Calculated properties

| Compound | Space group | Case | Method | Remark | Result | observed |
|---|---|---|---|---|---|---|
| rhombohedral perovskite KNbO3 | - | substitutional tungsten impurity at the niobium site (W_Nb), 1 out of 7 | r²SCAN | doubtful: it includes the strain energy of another functional's geometry | ΔE_sub 1.85 eV | - |
| ordered In0.25Al0.75N | P3m1 | neutral nitrogen vacancy (V_N) (site 2 of 4), supercell size: 32 atoms | GGA-PBE | - | average displacement of first-nearest-neighbor atoms away from the defect site 0.061 angstrom; maximum atomic displacement in the host lattice 0.249 angstrom | - |
| Cu2Al3 | P-3m1 | substitutional tin impurity at the aluminum site (Sn_Al) (11-fold site), Sn doping level: 11.1% | GGA-PBE | - | a-axis lattice constant 4.190 angstrom; c lattice constant 5.201 angstrom; ⟨dNN⟩ (dopant site, 11-fold coordination) 2.885 angstrom; change in cell volume per atom 4.981 % | - |
| orthorhombic PtSi | Pnma | (001) surface, 11.8 Å film | GGA-PBEsol | - | workfunction 4.77 eV | PtSi (Pnma): work function = 5.4 eV (approximate mid-value of reported values) |
| zinc-blende MgSe | F-43m | (110) surface, 4.2 Å film | HSE06@PBE | - | computed direct band gap 4.017 eV | bulk MgSe (zinc blende, F-43m): band gap = 4.05 eV (300 K) |
| hexagonal La2O3 | P-3m1 | (0001) surface, 12.1 Å film | r²SCAN | - | CBM depth below vacuum 1.28 eV | La2O3 (P-3m1): electron affinity = 1.9 eV |
| MgScGaO4 | R3m | neutral magnesium antisite on the gallium site (Mg_Ga), supercell size: 28 atoms | PBE0 | - | computed maximum gap around the Fermi energy 4.248 eV; computed E_gap (HOMO-LUMO) 1.157 eV; M_tot per cell 1 μ_B; largest local spin magnetic moment μ_spin 0.483 μ_B | - |
| HfO2 | Pca21 | (010) surface, 5.1 Å film | HSE06@PBE | - | CBM depth below vacuum 3.22 eV | HfO2 (phase not stated): electron affinity = 2.7 eV |